Relaxed structures from a DFT study of the step O-H* + O-SiH3* → (O)2SiH2* + H2 (earlier: SiH3(NiPr2) binds at O-H and loses NiPr2 as HNiPr2) on amorphous InGaZnO4 with 6.9 OH per nm²

They can include metastable forms, forms that only their symmetry keeps from distorting, and reference structures, such as a clean host or a free molecule. Many lattices were held, and may come from another functional. Learned potentials proposed many of the starting structures, and made any amorphous part.

A slab (12 Ga, 14 H, 12 In, 55 O, 1 Si and 12 Zn atoms), relaxed in rev-vdW-DF2 with the first 49 atoms held:
106
Lattice="10.829 0 0 0.3179 10.7511 0 0 0 23" pbc="T T F"
H 6.159 1.301 4.788
H 9.985 6.903 4.75
O 6.706 1.677 5.482
H 1.831 8.44 5.487
O 10.09 6.826 5.7
O 8.868 9.608 5.8
H 6.772 5.285 5.884
O 2.513 8.651 6.131
H 3.297 10.146 6.311
O 6.423 4.947 6.713
Zn 3.717 7.121 6.652
Zn 6.086 3.032 6.78
O 2.601 5.678 6.766
Zn 0.766 6.134 6.838
Ga 9.493 8.29 6.821
In 7.698 0.346 6.874
O 3.888 10.652 6.912
O 5.386 7.717 7.192
O 0.259 7.92 7.801
O 4.489 2.702 7.864
Ga 4.83 9.322 7.923
O 7.258 2.042 8.019
O 1.716 3.176 7.993
Zn 1.709 9.127 7.986
H 9.552 5.044 8.146
O 6.345 10.305 8.126
In 2.622 1.39 8.152
O 10.501 5.272 8.197
O 8.415 7.617 8.2
In 3.377 4.463 8.328
In 6.727 6.307 8.395
O 9.246 10.389 8.537
O 0.994 0.127 8.631
O 3.435 8.629 8.993
In 5.629 1.426 9.35
O 4.987 5.459 9.332
Ga 10.218 0.599 9.431
O 8.09 4.944 9.369
O 9.913 2.411 9.484
Zn 8.079 2.971 9.499
In 7.68 9.351 9.533
In 0.573 3.853 9.64
In 10.23 7.105 9.588
O 3.678 0.929 9.87
O 2.184 5.177 9.933
Zn 4.381 7.154 10.131
O 6.287 7.765 10.135
O 6.467 2.804 10.714
Zn 2.419 8.977 10.718
O 0.561 8.511 10.652
O 6.554 0.057 10.756
O 1.545 2.375 10.922
O 10.414 5.531 10.994
Zn 5.643 4.568 11.075
Ga 8.673 4.972 11.215
O 8.771 8.316 11.205
O 9.942 0.357 11.297
Ga 2.91 1.198 11.65
O 3.294 7.312 11.669
Ga 7.12 7.55 11.878
Ga 10.279 9.343 11.885
O 8.903 3.289 12.017
O 7.164 5.703 12.012
In 2.266 5.429 12.066
O 3.03 10.104 12.108
In 10.763 2.171 12.268
In 6.549 1.255 12.39
O 4.25 4.625 12.473
O 4.455 1.647 12.695
Zn 4.086 8.605 12.936
O 5.991 8.488 13.008
O 1.662 1.353 13.295
O 0.963 4.08 13.375
Ga 4.717 3.25 13.597
O 1.276 6.646 13.626
O 10.808 9.657 13.646
O 6.595 2.93 13.844
Ga 8.398 3.359 13.841
O 7.406 0.04 13.91
Zn 1.901 10.309 14.026
H 1.865 7.305 14.09
O 8.418 7.891 14.161
O 9.757 2.119 14.297
O 9.109 4.931 14.441
Ga 7.05 9.151 14.398
O 2.891 8.659 14.538
Zn 9.196 0.329 14.613
Ga 0.218 5.379 14.61
In 1.504 2.566 14.968
Zn 10.311 8.427 15.048
O 3.641 3.196 15.15
Ga 8.465 6.426 15.329
H 3.33 8.672 15.409
H 3.704 3.994 15.708
O 10.29 6.705 15.838
O 1.428 0.662 15.888
O 6.288 8.951 16.045
O 1.02 4.326 16.068
O 9.966 10.042 16.215
H 0.624 0.415 16.392
O 7.017 6.31 16.395
H 4.593 7.05 16.406
Si 5.974 7.522 16.791
H 0.518 4.358 16.901
H 9.276 9.947 16.895
H 6.019 7.753 18.266

A slab (12 Ga, 14 H, 12 In, 55 O, 1 Si and 12 Zn atoms), relaxed in PBEsol with the first 49 atoms held:
106
Lattice="10.829 0 0 0.3179 10.7511 0 0 0 23" pbc="T T F"
H 6.159 1.301 4.788
H 9.985 6.903 4.75
O 6.706 1.677 5.482
H 1.831 8.44 5.487
O 10.09 6.826 5.7
O 8.868 9.608 5.8
H 6.772 5.285 5.884
O 2.513 8.651 6.131
H 3.297 10.146 6.311
O 6.423 4.947 6.713
Zn 3.717 7.121 6.652
Zn 6.086 3.032 6.78
O 2.601 5.678 6.766
Zn 0.766 6.134 6.838
Ga 9.493 8.29 6.821
In 7.698 0.346 6.874
O 3.888 10.652 6.912
O 5.386 7.717 7.192
O 0.259 7.92 7.801
O 4.489 2.702 7.864
Ga 4.83 9.322 7.923
O 7.258 2.042 8.019
O 1.716 3.176 7.993
Zn 1.709 9.127 7.986
H 9.552 5.044 8.146
O 6.345 10.305 8.126
In 2.622 1.39 8.152
O 10.501 5.272 8.197
O 8.415 7.617 8.2
In 3.377 4.463 8.328
In 6.727 6.307 8.395
O 9.246 10.389 8.537
O 0.994 0.127 8.631
O 3.435 8.629 8.993
In 5.629 1.426 9.35
O 4.987 5.459 9.332
Ga 10.218 0.599 9.431
O 8.09 4.944 9.369
O 9.913 2.411 9.484
Zn 8.079 2.971 9.499
In 7.68 9.351 9.533
In 0.573 3.853 9.64
In 10.23 7.105 9.588
O 3.678 0.929 9.87
O 2.184 5.177 9.933
Zn 4.381 7.154 10.131
O 6.287 7.765 10.135
O 6.467 2.804 10.714
Zn 2.419 8.977 10.718
O 0.569 8.51 10.63
O 6.56 0.066 10.733
O 1.539 2.359 10.885
O 10.406 5.533 10.97
Zn 5.672 4.576 11.053
Ga 8.676 4.974 11.191
O 8.776 8.318 11.174
O 9.948 0.354 11.278
Ga 2.9 1.189 11.624
O 3.296 7.314 11.652
Ga 10.278 9.344 11.833
Ga 7.133 7.547 11.867
O 8.905 3.297 11.976
In 2.304 5.417 12.043
O 7.177 5.707 11.984
O 3.047 10.097 12.091
In 10.758 2.177 12.22
In 6.532 1.252 12.362
O 4.273 4.618 12.435
O 4.447 1.64 12.656
Zn 4.098 8.603 12.898
O 5.992 8.473 12.995
O 1.649 1.329 13.229
O 0.951 4.053 13.314
Ga 4.717 3.235 13.54
O 1.36 6.568 13.624
O 10.819 9.627 13.581
O 7.435 0.024 13.826
O 6.591 2.913 13.803
Ga 8.393 3.335 13.784
O 8.419 7.854 14.048
Zn 1.895 10.289 13.961
H 1.909 7.294 14.053
O 9.746 2.096 14.223
Ga 7.096 9.147 14.333
O 9.11 4.882 14.421
Zn 9.225 0.302 14.505
O 2.871 8.634 14.467
Ga 0.227 5.346 14.552
In 1.488 2.539 14.886
Zn 10.301 8.409 14.963
O 3.614 3.177 15.063
Ga 8.48 6.41 15.234
H 3.289 8.619 15.348
H 3.647 3.984 15.609
O 10.297 6.694 15.728
O 1.385 0.638 15.791
O 1.009 4.283 15.997
O 6.462 9.009 16.026
O 9.959 10.016 16.107
H 0.558 0.383 16.259
O 7.071 6.342 16.337
H 4.679 7.194 16.399
H 0.485 4.287 16.816
Si 6.095 7.592 16.762
H 9.244 9.93 16.76
H 6.177 7.808 18.242
